When the Y_Ge–Si_Ge complex in alpha-quartz GeO2 [No. 152] (charge -1, C1 symmetry, local vibrational mode: the 4th highest of 7, in a phonon gap) is calculated with r2SCAN (remark: the structure may be metastable in r2SCAN; may lie within the host's longitudinal optical band), the fraction of the mode's kinetic energy localized on the defect's Si atom is 0.28, the proportion of the vibrational mode's kinetic energy carried by an O neighbour 1.64 Å away from the Si of the defect (greater share of 2 such neighbours) is 0.22, the normalized kinetic energy distribution (KED) weight in the mode for a neighboring O atom 1.58 Å away from the defect's Si is 0.15, the mode kinetic energy fraction on the larger contributor of 2 nearby Ge atoms is 0.12, the fraction of the mode's kinetic energy on an O atom 1.64 Å from the defect's Si (smaller fraction of 2 such atoms) is 0.04 and the normalized kinetic energy distribution (KED) weight in the mode for a neighboring O atom 1.65 Å away from the defect's Si is 0.03.
When the H_i–Ga_Mg complex in periclase (MgO) (charge -2, C3v symmetry, local vibrational mode: the highest of 2) is calculated with r2SCAN, the fraction of the mode's kinetic energy localized on the defect's H atom is 0.98 and the vibration angle of the defect's H atom from a ⟨111⟩ direction is 1 degrees.
We ran r2SCAN on the Si_Y–N_O complex in cubic O3Y2 (charge +1, C1 symmetry, local vibrational mode: the 4th highest of 5) and found that its fraction of the mode's kinetic energy localized on the defect's N atom is 0.38, its kinetic energy distribution (KED) fraction for the most strongly contributing of 3 O atoms located 1.69 Å from the defect Si is 0.34, its fraction of the mode's kinetic energy localized on the defect's Si atom is 0.11, its kinetic energy distribution (KED) fraction for the 2nd most contributing of 3 O atoms located 1.69 Å from the defect Si is 0.08, its KE(O)/KE(mode) for O at 1.69 Å from defect Si (3rd highest ratio of 3 such atoms) is 0.04 and its vibration angle of the defect's N atom from a ⟨111⟩ direction is 3 degrees.
We ran r2SCAN on the N_O–N_O complex in cubic O3Sc2 (charge +2, C2 symmetry, local vibrational mode: the only one, mainly a stretch of N-N) and found that its kinetic energy distribution (KED) fraction for one of the two N atoms in the defect is 0.50, its proportion of the vibrational mode's kinetic energy carried by the other atom of the defect's N pair is 0.50 and its angle of the mode eigenvector to a ⟨110⟩ axis at the second of the defect's two nitrogen atoms is 4 degrees.